Ni₅Y₁₂Si₂ (Imm2) | DFT (r2SCAN) | D_calc: 5.14 g/cm^3 | cohesive energy: 4.69 eV/atom | DOS at the Fermi level: 0.685 per eV per atom
IOF₃ (iodine oxide trifluoride) (Cm) | r2SCAN+rVV10 | volume per atom: 14.9 Å3/atom
Ba4Fe3O7 (Immm) | r2SCAN+U | volume per atom: 16.5 Å3/atom
LiBe2H5 (P2) | DFT (PBE) | ΔH_f: -0.14 eV/atom
La2Pt3Pb2Bi2 (P3m1) | r2SCAN+rVV10 | volume per atom: 26.8 Å3/atom
La₃O₂S₂ (R-3m) | DFT (PBE) | D_calc: 5.64 g/cm^3 | energy above the convex hull of competing phases: 33 meV/atom | cohesive energy: 6.43 eV/atom | DOS at the Fermi level: 0.28 per eV per atom
Mn₂LiNaO₅ (P-1) | r2SCAN+U (remark: the magnetic order is undecided) | maximum local magnetic moment: 2.59 μ_B | μ_0M_s: 0.75 T | energy by which FM order is favored over the best competing order: 0.0 meV per magnetic atom
AlMo₂TiC₂ (P6₃/mmc) | DFT (r2SCAN) | volume per atom: 12.1 Å3/atom
Pt₂La (Cmmm) | DFT (PBE) | ΔH_f: -0.99 eV/atom
VPb₂O₃F₂ (I4mm) | r2SCAN+rVV10 | D_calc: 7.73 g/cm^3 | energy above the convex hull of competing phases: 98 meV/atom | cohesive energy: 4.93 eV/atom
ZnMg₃Se₄ (P-43m) | HSEsol | calculated direct band gap: 3.14 eV | D_calc: 3.78 g/cm^3 | energy above the convex hull of competing phases: 34 meV/atom
LiAlTe₂ (lithium aluminum ditelluride) (P4₁2₁2) | hybrid DFT (HSE06) | calculated direct band gap: 3.27 eV